Computed values

r²SCAN+rVV10 gives the boron interstitial (B_{i}) in AlSb (aluminum antimonide) a d_min(B–Al), q = -2 of 2.09 Å.